Computed values

Sr3NPo (Pm-3m) / r2SCAN+rVV10 / theoretical density 5.63 g cm⁻³ / energy relative to competing phases 93 meV atom⁻¹ / cohesive energy 3.66 eV per atom / density of states at the Fermi level 0.38 per eV per atom
Ta9O21(AsO4) (I-4) / an optimally tuned hybrid (PBE-based) / tuned short-range Hartree–Fock exchange fraction 24.5 % / WF spread Ω for the orbital used to tune the hybrid 1.18 Å²
Ni4LaSr (F-43m), (110) facet, no spin / r2SCAN+rVV10 / surface energy per unit area 1.04 J m-2
RbYSe2 (R-3m) / r2SCAN+rVV10 / total magnetic moment per atom 0.00 μ_B/atom